Simulation summary

1. zinc-blende GaP, Cl_i migration, path: the lowest for long-range travel, charge -1: PBEsol (remark: a rival form or path lies close; not checked against measurements) lowest principal value of the elastic dipole difference, saddle point minus orientation-averaged ground state (positive = expansive) -5.3 eV, ΔP_2 (ΔP_1 ≤ ΔP_2 ≤ ΔP_3), principal values of the saddle-point elastic dipole minus the orientation-averaged ground-state dipole, positive = expansive -3.3 eV, largest principal value of the saddle-point elastic dipole tensor relative to the orientationally averaged ground-state dipole tensor (positive for lattice expansion) 9.9 eV